DFT results

We ran EAM (force field) on Mo3Al (space group Cmcm) and found that its K$_0$ is 172 GPa.
We ran r2SCAN on GaAl$_2$N$_2$As (space group No. 4) and found that its K$_0$ is 145 GPa.
We ran PBEsol on RhCu$_2$Al$_4$ (space group No. 65) and found that its K$_0$ is 140 GPa.
We ran PET-OMAD-S (machine-learned potential) on Ga$_4$PN$_3$ (space group No. 8) and found that its K$_0$ is 138 GPa.
We ran PBEsol on Bi$_2$InO$_4$F (space group No. 12) and found that its K$_0$ is 104 GPa.
When La3O4At (space group P4/mmm) is calculated with SG4, the K$_0$ is 57 GPa.
When Tl$_2$GeSeTe (space group No. 11) is calculated with PBEsol, the K$_0$ is 20 GPa.
When GaAl$_7$P$_8$ (space group No. 156) is calculated with PET-OMAD-S (machine-learned potential), the K$_0$ is 82 GPa.